NbTaSe₈ in P422
functional: DFT (PBEsol)
calculated energy gap: 0.00 eV

diamond cubic Si in Fd-3m
functional: DFT (PBE)
calculated energy gap: 0.64 eV
measured: band gap = 1.11 eV (cubic)

TiZrSi₂O₈ in Pm
functional: hybrid DFT (HSE06)
calculated energy gap: 6.00 eV

Al₂Ga₂SbAs₃ in R3m, (112̄0) face, t_film = 10.4 Å
functional: PBE0
calculated energy gap: 1.84 eV

Ba2LaTaO6 in C2/m
functional: RPBE
calculated energy gap: 3.74 eV

Ge₄Te₃Se, sheet
functional: hybrid DFT (HSE06)
calculated energy gap: 1.29 eV

cubic vacancy-ordered double perovskite rubidium hexaiodostannate
functional: DFT-LDA
calculated energy gap: 0.00 eV

CsCuZrN2 in P-4m2
functional: DFT (PBEsol)
calculated energy gap: 0.50 eV

Sb3GaSe4Te2 in Cm, sheet, 1 layer
functional: r²SCAN+D3(BJ)
calculated energy gap: 0.43 eV

CuPt-ordered GaInP₂, (112̄0) face, t_film = 10.0 Å
functional: DFT-LDA
calculated energy gap: 0.99 eV
measured: bulk GaInP2 (CuPt-ordered, R3m): band gap = 1.8 eV (298 K, approximate, spontaneously ordered sample)

cesium hexachlorogermanate (Cs₂GeCl₆) in Fm3̄m, (111) face, t_film = 11.8 Å
functional: hybrid DFT (HSE06)
calculated energy gap: 3.70 eV

SnPb₄Se₅ in I4/mmm
functional: vdW-DF-cx
remark: doubtful: the gap is so narrow that the bands may be crossed or inverted
calculated energy gap: 0.04 eV

Y3C2I in P-3m1, (11-20) surface, 7.5 Å film
functional: HSEsol
calculated energy gap: 1.05 eV

cadmium telluride (CdTe), (110) film, slab thickness of about 9 Å
functional: HSE06@PBE
calculated energy gap: 2.15 eV

GeSi3 in Cmcm, (110) surface, 12.7 Å film, hydrogen-capped
functional: DFT (PBE)
calculated energy gap: 0.90 eV

Al₅P₄As in I4̄, (100) face, t_film = 17.4 Å
functional: DFT (PBEsol)
calculated energy gap: 0.48 eV

Zn₂CdMgTe₄ in Cm
functional: HSE06@PBE
calculated energy gap: 1.87 eV

tantalum pentoxide (Ta₂O₅) in Cmmm, (010) face, t_film = 19.5 Å
functional: PBE0@PBE
calculated energy gap: 3.50 eV
measured: bulk Ta2O5 (phase not stated): band gap = 4.2 eV (300 K)

Ca4Sb2Se in P-6m2
functional: hybrid DFT (HSE06)
calculated energy gap: 1.75 eV

ZrSnS4 in Imma, (110) surface, 10.2 Å film
functional: DFT (r2SCAN)
calculated energy gap: 1.47 eV

MgZnO2 in I41/amd, (001) surface, 4.3 Å film
functional: PBE0@PBE
calculated energy gap: 3.68 eV
measured: Mg0.5Zn0.5O (alloy): band gap = 4.5 eV (film)

ilmenite NiTiO3 in R-3, (0001) surface, 18.1 Å film
functional: DFT-LDA
calculated energy gap: 0.00 eV

CdAs in Pbca
functional: PBE+D3(BJ)
remark: doubtful: the gap is so narrow that the bands may be crossed or inverted
calculated energy gap: 0.09 eV

titanium dioxide (TiO₂) in Pnma, (010) face, t_film = 7.5 Å
functional: hybrid DFT (HSE06)
calculated energy gap: 4.77 eV
measured: bulk TiO2 (anatase, I41/amd): band gap = 3.2 eV (bulk)

SrBaNF in R3m, (112̄0) face, t_film = 7.7 Å
functional: DFT (PBEsol)
calculated energy gap: 0.72 eV

Y₂GdN₃ in P3̄m1, (112̄0) face, t_film = 5.2 Å
functional: DFT (PBEsol)
calculated energy gap: 0.00 eV

nickel (Ni), (110) face, t_film = 8.7 Å
functional: DFT (PBEsol)
calculated energy gap: 0.00 eV
measured: bulk Ni (Fm-3m): band gap = 0 eV (a metal, no gap)

Zn2PI in R3m, sheet, 4 layers
functional: PBE+D3(BJ)
calculated energy gap: 0.94 eV

low quartz (silica), (0001) face, t_film = 9.1 Å
functional: DFT (r2SCAN)
calculated energy gap: 4.41 eV
measured: bulk SiO2 (quartz, P3121): band gap = 9.0 eV (approximate)

NiFeYSi₂ in I4̄m2, (100) face, t_film = 7.7 Å
functional: DFT (PBE)
remark: doubtful
calculated energy gap: 0.00 eV

C1b MnNiSb, (110) face, t_film = 6.3 Å
functional: DFT (PBEsol)
calculated energy gap: 0.00 eV
measured: bulk MnNiSb (C1_b half-Heusler, F-43m): band gap = 0 eV (metallic, no gap)

Ru₂TaTi in P4/mmm
functional: rVV10
calculated energy gap: 0.00 eV